- HfTiSi [P31m], neutral Hf vacancy, 27-atom cell: AM05 average DOS within approximately ±0.4 eV of the Fermi level 0.801 states/eV per atom
- Ni₃AsS [Pmc2₁], (010)-oriented surface, film thickness 12.9 Å: r²SCAN surface energy per unit area 0.72 J m⁻²
- tetragonal YSi₂, antimony on the silicon site (Sb_Si), 1-in-36 replacement: vdW-DF-cx average DOS within approximately ±0.4 eV of the Fermi level 0.417 states/eV per atom
- Mn₄ZnGaC₂ (manganese zinc gallium carbide) [P6̄m2]: HSE magnetization M 1.31 μB per atom
- KSe (potassium selenide) [P6̄2m], cesium on the potassium site (Cs_K) (site 1 of 2), 1-in-18 replacement: GGA-PBEsol calculated largest energy gap near the Fermi level 0.597 eV, calculated highest occupied to lowest unoccupied eigenvalue gap 0.597 eV
- PdSbF₆ [Fm3̄m], bismuth on the antimony site (Bi_Sb), 1-in-4 replacement: GGA-PBEsol substitution energy -0.31 eV
- NbIrCuAl [F-43m]: HSE calculated largest energy gap near the Fermi level 0.570 eV, calculated highest occupied to lowest unoccupied eigenvalue gap 0.570 eV
- Y4PdAg2Ga [R-3m], (10-10) surface, 4.3 Å film: GGA-PBEsol average DOS within approximately ±0.2 eV of the Fermi level 1.099 states/eV per atom
- Ti₅VC₃ (titanium vanadium carbide) [Cmmm], tungsten on the vanadium site (W_V), 1-in-4 replacement: mBEEF average DOS within approximately ±0.4 eV of the Fermi level 0.601 states/eV per atom
- CuAl2-type FeGe₂, lead on the germanium site (Pb_Ge), 1-in-16 replacement: r²SCAN+rVV10 average DOS within approximately ±0.4 eV of the Fermi level 0.412 states/eV per atom, spin polarization around the Fermi energy -6.82 %, net spin magnetization integrated over the cell 14.92 Bohr magnetons, maximum atom-resolved spin moment 2.188 Bohr magnetons
- Pd2ZnIn2, (100) film, about 10 Å thick (on the ordered crystal's own axes), with Tl for the outermost In: r²SCAN work function φ 4.27 eV
- Na3LaCl6 [R-3], (11-20) surface, 14.0 Å film: HSE calculated smallest valence-to-conduction band gap at the same k-point 5.777 eV
- TiGeO₄ [I4₁/a]: RPA@r²SCAN E_f -2.43 eV/atom
- Ta₂GaC MAX phase [P6₃/mmc], tungsten on the tantalum site (W_Ta), 1-in-16 replacement: r²SCAN+rVV10 substitution energy 1.31 eV
- Sc₇CoCl₁₂ (scandium cobalt chloride) [R3̄]: vdW-DF2 calculated largest energy gap near the Fermi level 0.220 eV, calculated highest occupied to lowest unoccupied eigenvalue gap 0.220 eV
- Ti3In [Pm-3n], neutral Ti-on-In antisite, 32-atom cell: r²SCAN average DOS within approximately ±0.4 eV of the Fermi level 1.300 states/eV per atom
- TaNi2Te3, sheet: HSE12 average DOS within approximately ±0.4 eV of the Fermi level 0.217 states/eV per atom
- Sc₆Ga₂N (scandium gallium nitride) [Fm3̄m], (111)-oriented surface, film thickness 15.0 Å: r²SCAN+rVV10 average DOS within approximately ±0.2 eV of the Fermi level 0.950 states/eV per atom
- Pd20Te7 [R-3]: r²SCAN+SOC (remark: doubtful: it includes the strain energy of another functional's geometry) E_f -0.28 eV/atom
- intermetallic Ti₈Zn [I4/mmm], (001)-oriented surface, film thickness 3.9 Å: r²SCAN average nearest-neighbor distance 2.652 Å, film thickness (nucleus to nucleus) 1.869 Å, shortest nearest-neighbor distance 2.617 Å
- MgPb₄S₄Se [Imm2], (100)-oriented surface, film thickness 4.1 Å: r²SCAN E_vac − E_CBM 2.81 eV
- RbNaIrF₆ (rubidium sodium iridium fluoride) [P312], neutral hydrogen in an interstitial position (Hᵢ), 27-atom supercell, referenced to the pure elements: r²SCAN formation energy E_f -0.08 eV
- stibnite (Sb₂S₃), tantalum on the antimony site (Ta_Sb) (5-fold site), 1-in-16 replacement: r²SCAN+rVV10 (remark: doubtful: the moment doesn't fit the electron count, so bands are partly filled on this k-mesh) net spin magnetization integrated over the cell 0.889 Bohr magnetons, maximum atom-resolved spin moment 0.392 Bohr magnetons
- AlBN₂ [Pc], (010)-oriented surface, film thickness 16.9 Å: SevenNet-0 (machine-learned potential) surface energy per unit area 1.83 J m⁻²